Simulation summary

compound	system	theory	remark	result
amorphous HfOF2	reaction Hf(hfac)4* → Hf vacancy + Hf(hfac)4(g) at a top Hf atom (originally bonded to 6 F), 1.39 nm² cell	r2SCAN+rVV10	not checked against measurements; a state may be metastable; crowded by its periodic images; one site of one small amorphous model	etch product desorption energy 2.29 eV
D022 NbPd3	-	r2SCAN + spin-orbit coupling + Boltzmann transport	the same calculation in r2SCAN missed its lab check	phonon-limited electrical resistivity along a at 373 K 14.4 micro-ohm cm; ρ_ph along the c axis at 373 K 25.6 micro-ohm cm; direction-averaged phonon-limited resistivity at 373 K 16.8 micro-ohm cm
adsorbate-free Rh(111)	surface Rh atom (bonded to 9 Rh, and to I of the adsorbate; level with the adsorbate-free surface's top heavy atom; one of 6 alike) beside reacted SiH2I2 (split into SiH (on Rh), H (on Rh) and 2 × I (on Rh)), adsorbate coverage of 1.01 per nm²	PBEsol ΔSCF on r2SCAN+rVV10 geometries	its lab check passed, but had no case like this; other products may be lower	binding energy E_b of the rhodium 3d5/2 level with respect to the Fermi energy after calibration to one experimental line 306.92 eV; Rh 3d5/2 core-level shift with respect to the substrate line -0.29 eV
gas-phase dissociation IrCp(NCMe)⁺ → IrCp⁺ + MeCN	NCMe: acetonitrile	ωB97M-V//ωB97X-D3(BJ)	not checked against measurements	dissociation energy at 0 K 2.53 eV